| compound | symmetry | system | functional | remark | result |
|---|---|---|---|---|---|
| a single Ge adatom on W(211) | - | - | r2SCAN+rVV10 | this method missed its lab check on barriers; the program warned about an electronic state; the slab's magnetism may be an artefact | hopping diffusion barrier E_hop along the lowest-barrier direction 0.514 eV; surface migration energy by the hopping mechanism, second easiest direction 1.603 eV |
| reaction Ir(EtCp)(chd)* + H* → Ir(chd)* + EtCpH* on Ir(100) | - | EtCpH: 1-ethylcyclopentadiene, chd: 1,3-cyclohexadiene | harmonic transition-state theory on optB88-vdW//rev-vdW-DF2 | the same calculation in rev-vdW-DF2 missed its lab check on barriers; only an estimate, as no saddle converged | log10 of the reverse rate coefficient in s⁻¹ per surface site at 300 °C, for unit coverages of the reacting species -17.6 |
| bare cubic TaN(100), distorted | - | surface Ta atom (bonded to 5 N, and to Zn and C of the adsorbate; 0.6 Å below the adsorbate-free surface's top heavy atom; one of 2 alike) beside intact adsorbed ZnEt2, coverage 0.65 per nm² | PBEsol ΔSCF on r2SCAN+rVV10 geometries | its lab check passed, but had no case like this; the thin slab distorts; the surface is metastable, as it has a lower form; the slab is probably too thin, so it may be 0.4 eV off; its calibration, in a metal, may not carry over | Ta 4f7/2 binding energy (referenced to the Fermi level, calibrated to one measured line) 23.71 eV |
| monoclinic (P21/c) ZrO₂ where Al occupies 6.25% of the cation sites and H occupies 3.12% of the anion sites | - | no applied stress, one SQS realization with cell contents Zr₃₀Al₂O₆₂H₂ | r2SCAN+rVV10 | not checked against measurements | ΔE vs. Pca2_1 -20.6 meV per formula unit |
| clean Si(001)-2×1, strained by +3.0% in its plane | - | neutral N atom on Si's site, 2.51 nm² cell | RPBE//r2SCAN+rVV10 | r2SCAN+rVV10 missed its lab check; a bare dimer is flat rather than buckled in some state; includes a rearrangement of the surface; on this stretched face a flat dimer may be lower | ΔE(9→3) under a dimer row, negative when favorable -2.16 eV; segregation energy to the 6th atomic layer from the 9th (negative = energetically favored) -0.14 eV |
| the gas-phase abstraction Si(CH3)3(N(CH3)2) + NH2 → Si(CH3)3(N(CH2)(CH3)) + NH3 | - | - | ωB97X-D3(BJ) | - | activation entropy at 298 K and 1 bar relative to the separated reactants on the doublet surface -140.1 J/(mol K); vibrational zero-point component of Δ‡H on the doublet PES referenced to the separated reactants -0.7 kJ/mol |
| *Si₃H₈ decomposition to *SiH₃SiH₂ + *SiH₃ over the Si-terminated (101̄2) facet of TaSi₂ already covered by 15.7 F adatoms per nm² | - | supercell area of 1.53 nm² | optB88-vdW//rev-vdW-DF2 | the same calculation in rev-vdW-DF2 missed its lab check on clean surfaces' barriers; the surface itself rearranges; the layer rearranges into a lower form than its reference; an adsorbed state may be short-lived; the layer has a lower arrangement that the search missed; counts from the reactant's rearranged layer; the search may have missed a lower arrangement of the layer; may include a further rebuilding of the surface; no saddle, and the path may rise further | maximum of the proposed path's energy profile (separately adsorbed products set to zero) 3.26 eV |
| Mg/Nb-substituted CaTiO₃ in the perovskite structure (1 Ti-site Mg and 2 Ti-site Nb per 8 f.u.) | - | lowest-energy configuration found, zero stress, space group P1, pseudocubic axes with a ≤ b ≤ c | DFT (LDA) | not checked against measurements; the cell is polar, so this may be a frozen ferroelectric's response; includes local shifts around the defects | ionic contribution to the polarization based on formal charges 3.6 μC cm⁻² |
| Si-Si bond oxidation in an aqueous medium with HO₂⁻ as the oxidant (silicon represented by a SiH(SiH₃)₂-SiH₃ cluster) | - | 4 more waters included explicitly, 1 mol dm⁻³ etchant, oxidation proceeds stepwise | B3LYP-D4/C-PCM | this method missed its lab check | free energy rise between the two structures that determine the ωB97M-V barrier (25 °C) 57.8 kJ/mol |
| monoclinic Ga₂O₃ | - | pair made of oxygen-site nitrogen and gallium-site tin, charge +1, spin 1/2, on the Ga site with 6 O at a mean 2.00 Å and the O site with 3 Ga at a mean 1.87 Å, about Cs symmetry, nucleus: Ga with 3 O at 1.82 to 1.85 Å and 1 N at 1.89 Å, 1.89 Å from the atom with the most spin, mean of 2 alike | r2SCAN on HSE06 geometries | - | nuclear quadrupole coupling constant (NQCC) of gallium-69 15.4 MHz; atomic spin population (Voronoi partitioning) -0.004 electrons |
| the aqueous cleavage of the Ge-O bond of Ge(OGeH3)(OH)2-OGeH3 (a cluster model of GeO2) by acid hydrolysis with H3O⁺ | - | 3 further explicit waters, etchant at 1 mol/L, associative path | PBE0-D3(BJ)/SMD//B3LYP-D4 | this method missed its lab check; probably too high, as the hydronium must stay beside the bond | reactant-complex free energy at 25 °C, referenced to the free reactants 11.6 kJ/mol; free energy of TS1 (Ge–O formation with H transfer) relative to the isolated reactants at 25 °C 39.3 kJ/mol; relative free energy ΔG of the adduct IM1 at 25 °C (separated reactants taken as zero) 38.7 kJ/mol; G_rel of intermediate 2 (adduct, 25 °C, reference: reactants at infinite separation) 46.1 kJ/mol; Gibbs energy ΔG of the Ge–O bond-breaking transition state TS3 at 25 °C referenced to infinitely separated reactants 45.9 kJ/mol; G_rel of the product complex (25 °C, reference: infinitely separated reactants) 20.1 kJ/mol |
| neutral Si–N bond hydrolysis in Si(CH₃)₂(NH₂)–NHSiH₃ (SiCN cluster model) in water | - | +3 explicit H2O, pure H2O, associative | r2SCAN-D4/SMD//B3LYP-D4 | this method missed its lab check; the change with temperature is unreliable; rough, as its top isn't a saddle; ωB97M-V's Si-N barriers are far below those from measured etch rates | common logarithm of the transition-state theory (TST) rate per bond per second in pure water at 80 °C 0.5; common logarithm of the transition-state theory (TST) rate per bond per second in pure water at 160 °C 1.1 |
| a-In-Zn-O (cation ratio In:Zn = 1:5) | - | Zn atom (bonded to 4 O; 3.82 Å from the defect) at an O vacancy (charge 0; the missing O was bonded to 4 Zn; nearest metals Zn at 1.7 Å, Zn at 1.8 Å, Zn at 1.9 Å, Zn at 2.1 Å and Zn at 3.2 Å) | LAK on r2SCAN geometries | such values missed their lab check; a learned potential made the glass; it may ionize in a larger cell | C_Q(⁶⁷Zn) 25.8 MHz |
| monoclinic HfO2 | P21/c | vacancy of Hf next to a vacancy of O, on the O site with 3 Hf neighbours at a mean 2.08 Å, net spin 0 μB at charge -2 and 1 μB at charge -3, in a metastable form at charge -3 | DFT-r2SCAN | from an extrapolated curve; such values missed their lab check | E(q = -3, R_eq of q = -2) − E(q = -3, R_eq of q = -3) 1.18 eV; Huang–Rhys S of the final charge state -3 after a vertical transition at the geometry of charge state -2 39 |
| amorphous oxide with a metal composition of In:Ga:Zn = 5:1:3 | - | In atom (bonded to 5 O and 1 H; to 6 O without the defect; 1.96 Å from the defect) at an O vacancy holding one H (charge -1; as H on metal; the missing O was bonded to 1 In, 1 Ga and 1 Zn; nearest metals Zn at 1.5 Å, In at 2.1 Å, Ga at 2.5 Å, Zn at 3.3 Å and Zn at 3.4 Å) | LAK on r2SCAN geometries | such values missed their lab check, which had only other elements; a learned potential made the glass; it may ionize in a larger cell; metals trap two of the electrons, and in HSE06 such forms are almost never as stable as charge +1 | nuclear quadrupole interaction constant C_Q(¹¹⁵In) -114 MHz |
| gaseous GaH3(CO) | - | name: carbonyltrihydridogallium | binary-encounter-Bethe (BEB) theory on G0W0 levels//ωB97X-D3(BJ) | not checked against measurements | total electron-impact ionization cross section at 12 eV 0.273 Å²; total electron-impact ionization cross section at 15 eV 1.10 Å²; total electron-impact ionization cross section at 20 eV 2.53 Å²; total electron-impact ionization cross section at 30 eV 4.80 Å²; total electron-impact ionization cross section at 50 eV 6.72 Å²; total electron-impact ionization cross section at 70 eV 7.21 Å² |
| alpha-Al₂O₃ | - | aluminum-site rhenium, charge -1, spin 1/2, about C1 symmetry, nucleus: Al with 6 O at 1.81 to 2.00 Å, 3.28 Å from the atom with the most spin | DD-PBE0 on HSE06 geometries | - | quadrupole coupling constant C_Q(²⁷Al) -4.10 MHz; atomic spin population (Voronoi partitioning) 0.003 electrons |
| a-In-Zn-O (cation ratio In:Zn = 1:2) | - | Zn atom (neighbours O at 1.95, 1.98 and 2.04 Å; H at 1.67 Å; nearest metal Zn at 2.71 Å; 1.67 Å from the defect) at an O vacancy holding one H (charge -1; as H on metal; the missing O was bonded to 4 Zn; nearest metals Zn at 1.6 Å, Zn at 1.6 Å, Zn at 1.8 Å, Zn at 2.1 Å and Zn at 3.3 Å) | HSE06 ΔSCF on r2SCAN geometries | not checked against measurements; a learned potential made the glass; it may ionize in a larger cell; metals trap two of the electrons, and in HSE06 such forms are almost never as stable as charge +1; without the cell's charged background, about 0.2 eV higher per unit of positive charge | zinc 2p core-level binding energy minus its mean value in the film without defects 0.00 eV |
| Ni substitution for W at the (114)[11̄0] symmetric tilt GB in C11b-type WSi₂ | - | Γ = 1/0.82 atoms/nm² | DFT-PBEsol | not checked against measurements | Rice-Wang strengthening energy per solute atom (positive = strengthening, negative = embrittling), solute in its most stable site on either fracture surface -0.72 eV |
| Si_Sn-doped Zn₂SnO₄ (P₄₁₂₂) at 25% site fraction, 3.1×10²¹ Si/cm³ | - | periodic charge-neutral doping, pristine r2SCAN lattice constants, SOC not included | TASK on r2SCAN geometries | not checked against measurements | change in energy with doping of the lowest level arising from valence band edge splitting -0.028 eV; spectral weight carried by the lowest component of the split valence band maximum 27 %; E_v(doped) − E_v(undoped) for the second-lowest sublevel of the split edge 0.071 eV; share of the valence-band-edge spectral weight in the second-lowest split level 45 %; change on doping of the energy of the third-lowest level split off the valence band edge 0.262 eV; third-lowest split VB-edge level spectral weight 20 % |
| clean Si(001)-2×1 | - | reaction PH3(g) → PH2* + H* (dissociative adsorption) at neighbouring atoms of two dimers in one row (bare Ge and bare Ge), 2.36 nm² cell | RPBE//r2SCAN+rVV10 | r2SCAN+rVV10 missed its lab check on barriers; a state with two lone dangling bonds may have a lower, spin-polarized form; the adsorbed state is at another site | forward reaction barrier from the adsorbed state 0.90 eV |
| α-quartz SiO₂ | P3₂21 | pair made of silicon-site germanium and interstitial lithium, charge 0, spin 1/2, about C1 symmetry, nucleus: Si with 4 O at 1.61 to 1.63 Å, 3.3 Å from the atom with the most spin | r2SCAN on HSE06 geometries | this charge is never the stable one; the isotropic part lacks core polarization | isotropic part of the ²⁹Si hyperfine tensor -10.3 MHz; b(²⁹Si) (A∥ = a + 2b) -0.60 MHz |
| the reaction Mo(C6H6)* → Mo(cyclo[CCHCHCHCHCH])* + H* on Mo/Si-terminated tetragonal MoSi2(110) | - | - | rev-vdW-DF2 | - | transition-state C–H bond length for the bond being broken 1.71 angstrom; imaginary frequency of the transition state (magnitude, rigid slab) 891 1/cm; transition-state net Bader charge of the adsorbate -0.23 e; ΔE_ZPE‡ for the forward reaction -0.17 eV |
| short-circuited metal-insulator-metal stack (metal: Pt(111), insulator: wurtzite AlN(0001)) | - | 8 cation planes thick, fcc Pt strained to fit the film, single domain, with 1/3 F added for each outermost cation at its top interface | RPBE on r2SCAN+rVV10 geometries | not checked against measurements; an electrode reconstructed; an interface reacted; such voltages were far off in lab checks, mostly with the wrong sign | built-in bias from the top-minus-bottom electron barrier difference at zero electric displacement -0.49 V |
| Ti on the Al sublattice at the Σ7 (321)[1̄11] symmetric tilt GB of CsCl-ordered NiAl | - | Γ = 1/0.92 atoms/nm² | RPBE | not checked against measurements | impurity segregation energy at the most favourable site with respect to a substitutional lattice site in bulk NiAl (negative = exothermic) -0.28 eV |
| clean Si(111)-2×2 with adatoms | - | reaction GeH3SiH3(g) → GeH2SiH3* + H* (dissociative adsorption; GeH2SiH3 goes to the Si adatom and H to the Si rest atom) at an adatom and the nearest rest atom (bare Si and bare Si), 1.54 nm² cell | rev-vdW-DF2//r2SCAN+rVV10 | r2SCAN+rVV10 missed its lab check on barriers | forward reaction barrier from the adsorbed state 0.31 eV; apparent barrier referenced to separated reactants -0.08 eV; reverse barrier height E_b,rev 1.86 eV; E_a,overall (largest energy increase from any state to a later one) 0.31 eV |
| zero-bias junction of FE Hf₀.₅Zr₀.₅O₂(001) (Pca2_1) with Ti-terminated TiB₂(0001) on both sides | - | 8 cation planes thick, ordered alloy, AlB2-type TiB2 strained to fit the film, abrupt single-domain model, polarization counted from cubic fluorite, polarized from bottom to top, with one O moved from the film's outermost layer into the electrode at the top interface, one per 79 Å², neutral cell | PBEsol on r2SCAN+rVV10 geometries | the same calculation in r2SCAN+rVV10 missed its lab check; includes a change in the film far from the defect | O transfer energy from the film into the electrode 6.31 eV |
| gaseous V(NCO)4 | - | name: tetrakis(isocyanato)vanadium | G0W0@ωB97X-D3(BJ)//ωB97X-D3(BJ) | not checked against measurements | IE of occupied level 13, numbered from the top with degenerate levels merged 29.0 eV; IE of occupied level 14, numbered from the top with degenerate levels merged 34.4 eV |
| Zn4SeS3 | P-43m | Gd on Zn's site, an ordered alloy | DFT-r2SCAN | - | Bader charge of the Gd atom in charge state +1 1.90 e; Bader charge of the Gd atom in charge state -1 1.78 e |
| amorphous In-Ga-Zn oxide (In:Ga:Zn = 5:1:6) | - | In atom (with a share of the trapped electrons; neighbours O at 2.08, 2.16 and 2.55 Å; nearest metal Zn at 2.50 Å; 3.32 Å from the defect) at an O vacancy holding one H (charge -1; as H on metal; the missing O was bonded to 3 In and 1 Zn; nearest metals Zn at 1.7 Å, In at 1.9 Å, In at 2.7 Å, Zn at 3.1 Å and In at 3.2 Å) | HSE06 ΔSCF on r2SCAN geometries | not checked against measurements; a learned potential made the glass; metals trap two of the electrons, and in HSE06 such forms are almost never as stable as charge +1; without the cell's charged background, about 0.2 eV higher per unit of positive charge | indium 3d core-level binding energy minus its mean value in the film without defects -0.02 eV |
| amorphous HfOF₂ | - | reaction Hf* + 4 F* + 4 SiH4(g) → Hf vacancy + HfH4(g) + 4 SiH3F(g) at a top Hf atom (originally bonded to 6 F), 1.39 nm² supercell | RPBE//r2SCAN+rVV10 | r2SCAN+rVV10 missed its lab check on which materials etch; one site of one small amorphous model | overall reaction energy, normalized per atom removed 5.81 eV |
| Au(111) surface carrying 1.1 adsorbed oxygen atoms per nm², with no termination before adsorption | - | reaction H2O(g) → O(surface) + H2(g), 0.87 nm² supercell | r2SCAN+rVV10 | this method missed its lab check | cumulative average reaction energy up to this coverage, starting from zero 2.28 eV |